crystal	symmetry	theory	energy of formation [eV per atom]
orthorhombic BaYCuTe3	#63	r²SCAN+rVV10	-1.48